Calculated properties

[r2SCAN-D4//ωB97X-D3(BJ)] the product complex of the gas-phase ligand exchange TaF5 + Al(N(CH3)2)3 → Ta(N(CH3)2)F4 + Al(N(CH3)2)2F, singlet (remark: not checked against measurements): enthalpy change from the free reactants at 298 K = -239.7 kJ/mol